Simulation summary

monoclinic Ge6TeSe5 (Cm) by PBE0 (remark: doubtful) -> computed E_gap 1.04 eV
cubic CeO(001) slab (Fm-3m), film 9.8 angstroms in thickness by r²SCAN -> computed E_gap 0.00 eV
BaCoNiP2 (I-4m2), (100) surface, 7.6 Å film by HSE -> computed E_gap 0.00 eV
Ni3B (Cmcm), (100) surface, 5.4 Å film by HSE -> computed E_gap 0.00 eV [observed: bulk Ni3B (Pnma): band gap 0 eV (a metal, no gap)]